- F occupying the oxygen site in underdense a-InGaZnO4 (ρ = 4.75 g cm⁻³), averaged over sites: HSE06 hybrid DFT (remark: a learned potential made the glass; not checked against measurements; some of its traps are shallow in r2SCAN, and may ionise in a larger cell) transition level ε(+/-) measured down from the CBM -0.28 eV